LDA run on Ti3Ge in Cmcm, (110) surface, 10.0 Å film finished: density of states within about 0.2 eV of the Fermi energy = 0.967 states/eV per atom
LDA run on AlAu2 in I41/amd, No. 141, (001) facet, 17.1 Å thick layer finished: density of states within about 0.2 eV of the Fermi energy = 0.299 states/eV per atom
PBEsol run on CrV in Fd-3m, No. 227 finished: density of states within about 0.2 eV of the Fermi energy = 0.917 states/eV per atom, average vF = 4.655 10⁵ m/s
vdW-DF-cx run on Ti4C in R-3m, No. 166, (10-11) facet, 5.1 Å thick layer finished: density of states within about 0.2 eV of the Fermi energy = 1.267 states/eV per atom
HSE06 run on CuPt3 in R-3m, No. 166 finished: density of states within about 0.2 eV of the Fermi energy = 0.745 states/eV per atom, average vF = 5.914 10⁵ m/s
r2SCAN run on CuNiYLa in Amm2, No. 38 finished: density of states within about 0.2 eV of the Fermi energy = 0.808 states/eV per atom
r2SCAN run on Mg2PtPd3 in Cmmm, (010) surface, 18.2 Å film finished: density of states within about 0.2 eV of the Fermi energy = 0.460 states/eV per atom
LDA run on Ag5Cu2 in C2/m, (100) surface, 4.7 Å film finished: density of states within about 0.2 eV of the Fermi energy = 0.269 states/eV per atom